- SnCdSb2 (R3m, No. 160), gallium substitutional on cadmium, 1 out of 7: MACE-MPA-0 (machine-learned potential) energy of substitution -0.20 eV
- Nb3HfO8 (Pmmm, No. 47): PBEsol cell volume per atom 11.9 Å^3/atom
- ordered Ge0.5Si0.5O2(100) surface (C2, No. 5), 4.2 Å thick layer: PBE computed direct band gap 4.311 eV
- MoW2Nb(010) surface (Imm2, No. 44), 4.5 Å thick layer: PBEsol work function 4.59 eV
- B27 titanium monosilicide(001) surface, 5.0 Å thick layer: r2SCAN work function 4.34 eV
- Cu2MgO3(010) surface (Pmmn, No. 59), 9.5 Å thick layer: PET-OMat-S (machine-learned potential) surface energy 1.29 J/m²
- SnPbGe2 (Pmn21): rev-vdW-DF2 (remark: doubtful: it includes the strain energy of another functional's geometry) E_form 0.17 eV/atom
- MoTa2CN2(010) surface (Amm2, No. 38), 18.2 Å thick layer: r2SCAN mean nearest-neighbour (NN) spacing 2.047 Å, vertical distance between the film's topmost and bottommost nuclei 17.21 Å, minimum distance between any two atoms 1.982 Å
- MnCdSeTe (R3m, No. 160): PET-OMat-S (machine-learned potential) (remark: not the ground state) cell volume per atom 30.7 Å^3/atom
- baddeleyite-type NbNO (P21/c), (001) surface, 5.1 Å film: PBEsol surface energy 1.48 J/m²
- Al5GaN6(10-10) surface (P31m, No. 157), 9.4 Å thick layer: PBE surface energy 2.20 J/m²
- ordered Al0.875Ga0.125 (Fm-3m, No. 225): revPBE (remark: doubtful: it includes the strain energy of another functional's geometry) alloy formation energy referenced to the Fm-3m phases of aluminum and gallium 14.73 meV atom⁻¹
- InGa2Sb3 (Imm2), (100) surface, 6.6 Å film: PBE electron affinity (EA) 4.35 eV
- NbTa2Ge6 (C222, No. 21), vanadium substitutional on tantalum, 1 out of 8: LDA D(E) averaged from about 0.4 eV below to about 0.4 eV above EF 0.369 states/eV per atom
- A15 triniobium aluminide (Pm-3n, No. 223), zirconium substitutional on niobium, with 4.17% zirconium: PBEsol (remark: doubtful: the average over energy may be far from the value at the Fermi level itself, and can even change the other way) D(E) averaged from about 0.4 eV below to about 0.4 eV above EF 1.251 states/eV per atom
- MgP2Mo2O10 (P1, No. 1): PBE maximum local spin moment 0.960 μ_B
- InAl5N6 (P31m, No. 157): PBE transverse wave speed cT in a polycrystalline solid 5.125 km/s, elastic-constant Debye temperature TD 752.7 K
- CsCl-type IrY(110) surface, 19.1 Å thick layer: SevenNet-0 (machine-learned potential) surface energy 1.09 J/m²
- SnMn3, slab model of the (0001) surface, ca. 8 Å thick, outermost manganese exchanged for iron: r2SCAN (remark: doubtful) work function 4.55 eV
- ordered In0.5Al0.5P (Pmn21, No. 31): GLLB-SC computed direct band gap 2.633 eV [measured: In0.5Al0.5P (alloy, F-43m): smallest direct gap = 2.61 eV (film, 6e+17 carriers per cm³, p-type cladding layer in laser structure, photoreflectance)]
- cadmium diphosphide (Pna21, No. 33), neutral vacant cadmium site, Cd-rich case, periodic cell with 24 atoms: PBEsol+D3(BJ) (remark: doubtful) E_form 2.79 eV
- rock-salt calcium telluride(110) surface, 20.0 Å thick layer: revPBE (remark: doubtful: it includes the strain energy of another functional's geometry) surface energy 0.51 J/m²
- FeSb2 (Pnnm), (001) surface, 7.8 Å film: PBE (remark: doubtful) surface energy 1.06 J/m²
- InAlSc2N4 (Cmmm, No. 65): SevenNet-l3i5 (machine-learned potential) E_form -1.13 eV/atom